Computed values

## gaseous CH2=CMeCOOMe, name: methyl methacrylate
ωB97M-V//ωB97X-D3(BJ) results
remark: not checked against measurements; the ion is at best metastable
anion vertical detachment energy: 0.22 eV

## gaseous Ti(OiPr), name: isopropoxotitanium
CCSD(T)//ωB97X-D3(BJ) results
remark: not checked against measurements
anion vertical detachment energy: 0.95 eV

## gaseous Co(CO)(NO), name: carbonyl(nitrosyl)cobalt
PBE0-D3(BJ)//ωB97X-D3(BJ) results
remark: not checked against measurements; not a one-electron transition, so may not be a spectrum's first strong band
anion vertical detachment energy: 2.01 eV

## gaseous HC3N, name: cyanoacetylene
r2SCAN-D4//ωB97X-D3(BJ) results
remark: not checked against measurements
anion vertical detachment energy: 1.36 eV

## gaseous SiMe3I, name: iodotrimethylsilane
r2SCAN-D4//ωB97X-D3(BJ) results
remark: not checked against measurements; the ion is at best metastable
anion vertical detachment energy (the anion is in loosely held pieces): 2.84 eV

## gaseous GeMe3(OCH2CF3), name: trimethyl(2,2,2-trifluoroethoxy)germane
r2SCAN-D4//ωB97X-D3(BJ) results
remark: not checked against measurements; the ion is at best metastable
anion vertical detachment energy: 1.46 eV

## gaseous C2F5CH2OH, name: 2,2,3,3,3-pentafluoro-1-propanol
ωB97M-V//ωB97X-D3(BJ) results
remark: not checked against measurements; spin-contaminated
anion vertical detachment energy (the anion is in loosely held pieces): 4.56 eV

## gaseous CoF(CO)2, name: dicarbonylfluorocobalt
ωB97M-V//ωB97X-D3(BJ) results
remark: not checked against measurements; spin-contaminated
anion vertical detachment energy: 1.76 eV